Computed values

Within r²SCAN, a Te dopant on a S site (Te_S) in tetragonal Zn3Be2SSe4 [I-4m2] (1-in-5 replacement) is found to have a substitutional energy of 1.27 eV.
A neutral Ni vacancy defect (Vac_Ni) (site 2 of 3) in monoclinic Ni5Ir [C2/m] (36-atom supercell) was studied in r²SCAN, where its mean radial displacement of the defect's first coordination shell (positive outward) equals -0.016 Å and its largest host-atom relaxation distance equals 0.034 Å.
Within PET-OMAD-S (machine-learned potential), rhombohedral Ag2Sc2C(11-20) surface [R-3m] (9.7-Å-thick slab) is found to have a surface energy per unit area of 1.26 J/m^2.
monoclinic InIrO4(001) surface [P21/c] (7.8-Å-thick slab) was studied in r²SCAN, where its surface energy per unit area equals 1.53 J/m^2.
Within PET-OMat-S (machine-learned potential), the (100) surface of SrRhGe3 [I4mm] (8.8 Å film) is found to have a surface energy per unit area of 0.73 J/m^2.
A Li dopant on a Cu site (Li_Cu) in tetragonal CuUAs2 [P4/nmm] (1-in-8 replacement) was studied in HSE, where its electronic DOS in a window of about ±0.4 eV centered on the Fermi energy equals 0.331 states/eV per atom, its spin polarization near the Fermi level equals 50.37 %, its net μ_spin per cell equals 18.18 Bohr magnetons and its maximum local spin moment equals 2.124 Bohr magnetons.
rhombohedral Ni4Co [R-3m] was studied in GGA-PBEsol, where its elastic stiffness constant C13 equals 124.6 GPa, its elastic stiffness constant C33 equals 446.3 GPa, its elastic stiffness constant C44 equals 96.78 GPa, its maximum local spin moment equals 1.681 Bohr magnetons, its isotropic Poisson ratio (VRH) equals 0.290 and its longitudinal acoustic velocity (polycrystalline average) equals 6.401 km s⁻¹.
MnPd3Al4 [P4/mmm] was studied in r²SCAN, where its electronic DOS in a window of about ±0.4 eV centered on the Fermi energy equals 0.348 states/eV per atom, its spin polarization near the Fermi level equals -6.57 % and its maximum local spin moment equals 3.325 Bohr magnetons.
monoclinic Pb4SSe3 [C2/m] was studied in PET-MAD-S 1.6 (machine-learned potential), where its K0 equals 50 GPa.
monoclinic Ir2RhTe6 [C2/m] was studied in PET-MAD-S 1.6 (machine-learned potential), where its K0 equals 79 GPa.
Within GGA-PBEsol, Al substituting for Co in Fe2CoGe [F-43m] (1 in 8) is found to have an electronic DOS in a window of about ±0.4 eV centered on the Fermi energy of 0.628 states/eV per atom, a spin polarization near the Fermi level of -7.05 %, a net μ_spin per cell of 39.98 Bohr magnetons and a maximum local spin moment of 2.668 Bohr magnetons.
Ga3Al5N8 [Pm] was studied in r²SCAN, where its theoretical maximum gap around the Fermi energy equals 3.789 eV and its theoretical occupied-unoccupied gap equals 3.789 eV.